DFT results

r²SCAN run on hexagonal Zn₃Co₂Hf₃(213̄0) (space group P6̄2m) finished: E_surf = 1.85 J m⁻²